Computed values

Task: estimate the r²SCAN result for orthorhombic intermetallic MnPd<sub>4</sub>Pt [Cmmm].
Answer: net magnetization 0.74 T and spin polarization P at the Fermi energy -18 %